First-principles data

Calculations on a neutral vacancy on the fluorine sublattice (11-fold site) in Pb4F7I (Cmcm, orthorhombic) (24-atom supercell, elemental reference states) with SCAN+rVV10 (remark: doubtful: it includes the strain energy of another functional's geometry) yield an energy of formation of 5.2 eV.

Calculations on a neutral Te vacancy (next to 3 Mg and 1 Zn) in MgBeZn2Te4 (P3m1) (32-atom cell, from the pure elements) with r2SCAN yield an energy of formation of 3.3 eV.

With HSE06, we obtain for a neutral vacancy on the magnesium sublattice in MgMnO2 (C2/m, monoclinic) (32-atom supercell, elemental reference states) (remark: doubtful: it includes the strain energy of another functional's geometry) an energy of formation of 4.1 eV.

Calculations on a neutral vacancy on the molybdenum sublattice in Mo6PtGa (Pm-3, cubic) (32-atom supercell, elemental reference states) with SevenNet-0 (machine-learned potential) yield an energy of formation of 1.8 eV.